Calculated properties

K2ClF (space group P4/mmm) by DFT-PBEsol (remark: doubtful: the cell and its end members may not have kept one structure) -> E_mix (ref. KCl and KF, both Fm-3m) 103.5 meV per atom